CH$_3$OH adsorbate on Ru(0001) with a preadsorbed Me-amd density of 3.1 nm⁻², 1.59 nm² cell, Me-amd: N,N'-dimethylacetamidinate by rev-vdW-DF2 (remark: this method missed its lab check on clean surfaces) -> adsorption energy (negative values indicate binding) -0.29 eV